DFT results

When a neutral Sb self-interstitial (Sb_i) in InGaAsSb in I2_12_12_1, No. 24 (32-atom cell) is calculated with HSE, the calculated E_LUMO − E_HOMO is 0.000 eV.
We ran SOGGA11-X on a neutral missing O atom (VO) (site 4 of 7) in H2Ti6O13 in C2/m, No. 12 (42-atom cell) and found that its calculated E_LUMO − E_HOMO is 3.397 eV, its net magnetic moment of the simulation cell (spin only) is 2 μ_B and its highest spin magnetic moment among all atomic sites is 0.823 μ_B.
When a neutral missing Ca atom (VCa) (site 2 of 2) in Ca2RuAgO6 in R3, No. 146 (40-atom cell) is calculated with vdW-DF-cx, the calculated E_LUMO − E_HOMO is 0.000 eV.
When an As-on-S substitution (AsS) in RbKS in Pnma, No. 62 (1 in 8) is calculated with v2-sregTM, the calculated E_LUMO − E_HOMO is 0.305 eV.
We ran r²SCAN on Ga substituting for B in In2AlBAs4 in Amm2 (1 in 4) and found that its calculated E_LUMO − E_HOMO is 0.073 eV.
We ran SCAN+rVV10 on Bi substituting for Se (next to 3 Pt) in Sn4PtS8Se2 in P3m1 (1 in 6) and found that its calculated E_LUMO − E_HOMO is 0.000 eV.
We ran AM05 on Sn substituting for As (site 3 of 6) in In2GaAs3 in Pm (1 in 12) and found that its calculated E_LUMO − E_HOMO is 0.000 eV.
When a Cu-on-Ti substitution (CuTi) in karrooite (MgTi2O5) in Cmcm, No. 63 (12.5% Cu) is calculated with PBE0, the calculated E_LUMO − E_HOMO is 2.371 eV, the net magnetic moment of the simulation cell (spin only) is 1 μ_B and the highest spin magnetic moment among all atomic sites is 0.744 μ_B.
When a Ru-on-In substitution (RuIn) (next to 4 P) in In4NP3 in Amm2, No. 38 (1 in 16) is calculated with HSE, the calculated E_LUMO − E_HOMO is 0.000 eV.
We ran DFT-LDA on a neutral Se vacancy (site 6 of 6) in Pb5Sn2Se6Te in P1 (28-atom cell) and found that its calculated E_LUMO − E_HOMO is 0.000 eV.
When a neutral missing P atom (VP) (site 7 of 7) in In5GaAlP7 in R3m, No. 160 (42-atom cell) is calculated with HSE, the calculated E_LUMO − E_HOMO is 0.000 eV and the highest spin magnetic moment among all atomic sites is 0.134 μ_B.
When Mo substituting for Si (site 5 of 5) in 15R-SiC in R3m (20% Mo) is calculated with HSE, the calculated E_LUMO − E_HOMO is 0.000 eV.